First-principles data

PbCeAg₂Cl₈ in P2/m
functional: r2SCAN+rVV10
E_form: -1.50 eV/atom